| crystal | space group | case | lab value | theory | result |
|---|---|---|---|---|---|
| trigonal In<sub>2</sub>AlP<sub>3</sub> | P3m1 | - | - | LDA | G<sub>H</sub> 37.89 GPa; Young's modulus E in the Hill approximation 97.49 GPa; second-order elastic constant C<sub>11</sub> 133.6 GPa; second-order elastic constant C<sub>12</sub> 50.73 GPa; second-order elastic constant C<sub>13</sub> 42.83 GPa |
| trigonal HgZn<sub>5</sub>S<sub>6</sub> | P3m1 | - | - | Stillinger-Weber (force field) | G<sub>H</sub> 22.78 GPa; Young's modulus E in the Hill approximation 62.26 GPa; second-order elastic constant C<sub>11</sub> 106.2 GPa; second-order elastic constant C<sub>12</sub> 59.38 GPa; second-order elastic constant C<sub>13</sub> 62.97 GPa; second-order elastic constant C<sub>33</sub> 120.4 GPa |
| 1T-HfSe<sub>2</sub> | P-3m1 | - | - | PET-MAD-S 1.6+D3(BJ) (machine-learned potential) | G<sub>H</sub> 27.80 GPa; Young's modulus E in the Hill approximation 67.90 GPa; second-order elastic constant C<sub>11</sub> 116.7 GPa; second-order elastic constant C<sub>12</sub> 22.65 GPa; second-order elastic constant C<sub>13</sub> 11.10 GPa; second-order elastic constant C<sub>33</sub> 62.21 GPa |
| rhombohedral NiCuAl<sub>2</sub> | R3m | - | - | PET-OMat-S (machine-learned potential) | G<sub>H</sub> 44.74 GPa; Young's modulus E in the Hill approximation 119.2 GPa; second-order elastic constant C<sub>11</sub> 163.2 GPa; second-order elastic constant C<sub>12</sub> 96.06 GPa; second-order elastic constant C<sub>13</sub> 77.17 GPa; second-order elastic constant C<sub>33</sub> 250.0 GPa |
| cinnabar-type CdTe | - | keeping the HgTe lattice | unstrained CdTe (F-43m): shear modulus = 14.2 GPa; unstrained CdTe (cubic, F-43m): Young's modulus = 36.52 GPa | PBEsol | G<sub>H</sub> 17.41 GPa; Young's modulus E in the Hill approximation 44.78 GPa; second-order elastic constant C<sub>11</sub> 51.78 GPa; second-order elastic constant C<sub>12</sub> 17.04 GPa; second-order elastic constant C<sub>13</sub> 29.53 GPa; second-order elastic constant C<sub>33</sub> 66.76 GPa |
| GaAl2B3N6 | Cm | - | - | SevenNet-0+D3(BJ) (machine-learned potential) | G<sub>H</sub> 112.3 GPa; Young's modulus E in the Hill approximation 293.4 GPa; Poisson's ratio (Hill) 0.306; empirical-model Hv 16.96 GPa; speed of sound (longitudinal, polycrystalline) 9.960 km/s; S-wave velocity of the polycrystalline material 5.269 km/s |
| hexagonal InGa<sub>2</sub>P<sub>3</sub> | P6<sub>3</sub>mc | - | - | PBEsol | G<sub>H</sub> 42.84 GPa; Young's modulus E in the Hill approximation 108.3 GPa; second-order elastic constant C<sub>11</sub> 136.2 GPa; second-order elastic constant C<sub>12</sub> 49.54 GPa; second-order elastic constant C<sub>13</sub> 36.97 GPa |
| monoclinic Fe<sub>2</sub>PtPdNi<sub>8</sub> | P2/m | - | - | PET-OMat-S (machine-learned potential) | G<sub>H</sub> 82.32 GPa; Young's modulus E in the Hill approximation 212.8 GPa; Poisson's ratio (Hill) 0.293; speed of sound (longitudinal, polycrystalline) 5.210 km/s; S-wave velocity of the polycrystalline material 2.821 km/s; Θ<sub>D</sub> (elastic) 411.6 K |
| trigonal Zn<sub>2</sub>Hg<sub>4</sub>S<sub>3</sub>Te<sub>3</sub> | P3m1 | - | - | PET-MAD-S 1.6 (machine-learned potential) | G<sub>H</sub> 15.18 GPa; Young's modulus E in the Hill approximation 41.17 GPa; second-order elastic constant C<sub>11</sub> 65.54 GPa; second-order elastic constant C<sub>12</sub> 33.86 GPa; second-order elastic constant C<sub>13</sub> 35.70 GPa; second-order elastic constant C<sub>33</sub> 94.45 GPa |
| rhombohedral ScInO<sub>3</sub> | R32 | - | - | PBE | G<sub>H</sub> 67.11 GPa; Young's modulus E in the Hill approximation 177.1 GPa; second-order elastic constant C<sub>11</sub> 274.1 GPa; second-order elastic constant C<sub>12</sub> 139.3 GPa; second-order elastic constant C<sub>13</sub> 108.2 GPa |
| monoclinic YGaAl<sub>2</sub>N<sub>4</sub> | P2/m | - | - | SevenNet-l3i5 (machine-learned potential) | G<sub>H</sub> 100.6 GPa; Young's modulus E in the Hill approximation 260.8 GPa; Poisson's ratio (Hill) 0.296; speed of sound (longitudinal, polycrystalline) 8.019 km/s; S-wave velocity of the polycrystalline material 4.313 km/s; Θ<sub>D</sub> (elastic) 658.7 K |
| cubic perovskite CsPbF<sub>3</sub> | - | - | - | PBE | G<sub>H</sub> 16.59 GPa; Young's modulus E in the Hill approximation 43.62 GPa; second-order elastic constant C<sub>11</sub> 80.57 GPa; second-order elastic constant C<sub>12</sub> 18.60 GPa; second-order elastic constant C<sub>44</sub> 10.62 GPa |
| TiSiC2 | P3m1 | - | - | PBE | G<sub>H</sub> 77.38 GPa; Young's modulus E in the Hill approximation 203.2 GPa; second-order elastic constant C<sub>11</sub> 329.5 GPa; second-order elastic constant C<sub>12</sub> 110.5 GPa; second-order elastic constant C<sub>13</sub> 105.2 GPa |
| B20 RuGe | P213 | - | - | MACE-MPA-0 (machine-learned potential) | G<sub>H</sub> 87.08 GPa; Young's modulus E in the Hill approximation 223.8 GPa; second-order elastic constant C<sub>11</sub> 246.2 GPa; second-order elastic constant C<sub>12</sub> 137.4 GPa; second-order elastic constant C<sub>44</sub> 119.4 GPa |
| tetragonal Al<sub>2</sub>AsBi | P-4m2 | - | - | PBE+D3(BJ) | G<sub>H</sub> 29.50 GPa; Young's modulus E in the Hill approximation 75.22 GPa; second-order elastic constant C<sub>11</sub> 103.1 GPa; second-order elastic constant C<sub>12</sub> 22.31 GPa; second-order elastic constant C<sub>13</sub> 41.88 GPa; second-order elastic constant C<sub>33</sub> 82.72 GPa |
| In4NPAs2 | P1 | - | - | PET-OMat-S (machine-learned potential) | G<sub>H</sub> 28.03 GPa; Young's modulus E in the Hill approximation 72.61 GPa; maximum phonon frequency at Γ (simulation cell) 453.3 cm-1; relative energy taking the Pm atomic ordering with 62% unlike-species pairs as zero 5.513 meV atom⁻¹ |